DFT results

CeNiHg (P-62m) / HSE06 hybrid DFT / DOS within ~0.2 eV of EF 0.751 states/eV per atom
Ni₄PtFe₃ (C2/m) / TM / DOS within ~0.2 eV of EF 0.625 states/eV per atom / spin polarization near EF -49.59 % / maximum site-projected spin moment 2.829 Bohr magnetons
Al₄Ni₂PtCo (P4mm) / r2SCAN meta-GGA / DOS within ~0.2 eV of EF 0.377 states/eV per atom / spin polarization near EF 4.93 % / G_VRH 73.83 GPa / E_Hill 195.2 GPa / elastic stiffness constant C11 221.5 GPa / elastic stiffness constant C12 158.3 GPa
ZnPbSbF (P4/nmm) / DFT-LDA / DOS within ~0.2 eV of EF 0.180 states/eV per atom